Simulation summary

AlZn [P4/mmm], (110) surface, 6.0 Å thick film by SOGGA => density of states within about 0.2 eV of the Fermi level 0.448 states/eV per atom
Hg$_{3}$Ce [P6$_{3}$/mmc] by SCAN+rVV10 => density of states within about 0.2 eV of the Fermi level 1.073 states/eV per atom, spin polarisation near the Fermi level 35.80 %, largest spin moment on one atom 0.952 μB
Nb5Cu [P4/mmm], (110) surface, 4.7 Å film by GAM => density of states within about 0.2 eV of the Fermi level 1.377 states/eV per atom
RuTa$_{8}$ [I4/mmm], (100) surface, 9.7 Å thick film by MS-B86bl => density of states within about 0.2 eV of the Fermi level 0.960 states/eV per atom
Au$_{3}$Rh$_{2}$Y$_{3}$ [P$\bar{6}$2m], (10$\bar{1}$0) surface, 12.3 Å thick film by GGA-PBEsol => density of states within about 0.2 eV of the Fermi level 0.438 states/eV per atom
In$_{2}$Ni$_{2}$Ca [C2/m], (010) surface, 9.9 Å thick film by r²SCAN+rVV10 (remark: doubtful) => density of states within about 0.2 eV of the Fermi level 0.680 states/eV per atom
Ag$_{2}$AuPt [C2/m] by GGA-PBEsol => density of states within about 0.2 eV of the Fermi level 0.383 states/eV per atom, mean Fermi velocity 8.010 10⁵ m/s, shear modulus (Hill average) 44.62 GPa, Young's modulus (Hill average) 123.2 GPa, Poisson's ratio (Hill average) 0.380, longitudinal speed of sound in a polycrystal 3.847 km/s
YNi4GaAl2 [R-3m], (10-10) surface, 3.5 Å film by HSE => density of states within about 0.2 eV of the Fermi level 0.504 states/eV per atom
SnAgMg [F$\bar{4}$3m], (110) surface, 18.2 Å thick film by GGA-PBEsol => density of states within about 0.2 eV of the Fermi level 0.397 states/eV per atom
MoTa [P4/nmm], (100) surface, 6.4 Å thick film by HSE (remark: doubtful) => density of states within about 0.2 eV of the Fermi level 0.665 states/eV per atom
PtMoTi$_{3}$ [Cmcm], (001) surface, 6.6 Å thick film by r²SCAN => density of states within about 0.2 eV of the Fermi level 0.875 states/eV per atom
PuGe3 [Pm-3m], (111) surface, 4.8 Å film by r²SCAN (remark: not the ground state; doubtful) => density of states within about 0.2 eV of the Fermi level 0.896 states/eV per atom
Ni$_{5}$Si [Pmmn], (010) surface, 10.9 Å thick film by r²SCAN+rVV10 => density of states within about 0.2 eV of the Fermi level 0.827 states/eV per atom, spin polarisation near the Fermi level -56.15 %, largest spin moment on one atom 0.533 μB
CoIr$_{3}$, film with its surfaces parallel to the (100) planes, ca. 8 Å thick, outermost cobalt exchanged for rhodium by r²SCAN => density of states within about 0.2 eV of the Fermi level 1.220 states/eV per atom, spin polarisation near the Fermi level -10.93 %, largest spin moment on one atom 1.985 μB
L21 SnNi$_{2}$Ti, (110) surface, 4.3 Å thick film by GGA-PBEsol => density of states within about 0.2 eV of the Fermi level 0.999 states/eV per atom
Nb6Mo [C2/m], (100) surface, 10.2 Å film by r²SCAN => density of states within about 0.2 eV of the Fermi level 1.199 states/eV per atom
Pd2Au6Al, (100) film, about 14 Å thick (on the ordered crystal's own axes), with Pt for the outermost Au by GGA-PBEsol => density of states within about 0.2 eV of the Fermi level 0.419 states/eV per atom
CrAg8 [I4/mmm] by HSE => density of states within about 0.2 eV of the Fermi level 0.233 states/eV per atom, spin polarisation near the Fermi level -11.76 %, largest spin moment on one atom 4.250 μB
Pd$_{2}$WNbSi$_{2}$ [P2$_{1}$/m], (010) surface, 7.4 Å thick film by GGA-PBEsol => density of states within about 0.2 eV of the Fermi level 0.707 states/eV per atom
Ag$_{2}$Pt$_{5}$Mg [I4/mmm], (100) surface, 5.9 Å thick film by vdW-DF3-opt1 => density of states within about 0.2 eV of the Fermi level 0.955 states/eV per atom
InPd$_{2}$Sr [P6$_{3}$/mmc] by HISS => density of states within about 0.2 eV of the Fermi level 0.404 states/eV per atom
Cu$_{8}$AgPt$_{3}$, film with its surfaces parallel to the (001) planes, around 13 Å thick, {111} surface in the parent cubic setting, substitutional Co on the outermost Cu sites by GGA-PBEsol (remark: doubtful: the cells may differ in a second way, such as a distortion that only some of them made, so their differences needn't come from the stated change) => density of states within about 0.2 eV of the Fermi level 0.784 states/eV per atom
AlTi [R$\bar{3}$m], (0001) surface, 9.1 Å thick film by r²SCAN => density of states within about 0.2 eV of the Fermi level 0.408 states/eV per atom
Ti2Ni3Cu [P-3m1], (11-20) surface, 4.1 Å film by r²SCAN+rVV10 => density of states within about 0.2 eV of the Fermi level 0.910 states/eV per atom